Computed values

| Compound | Theory | Minimum atom–atom distance between film and substrate [Å] | Potential step due to the interface dipole [eV] |
|---|---|---|---|
| C2/m CoGe(100) on P-3m1 HfSe2(0001) | r²SCAN+rVV10 | 2.43 | -0.30 |
| Pa-3 CuS2(110) on F-43m ScPdSb(110) | r²SCAN+rVV10 | 2.41 | 1.24 |
| V2GaC(0001)/NaH(100) interface | r²SCAN+rVV10 | 1.82 | 4.21 |
| P63/mmc Ti3Al(0001) on P63/m Si3N4(10-10) | r²SCAN+rVV10 | 2.01 | -0.35 |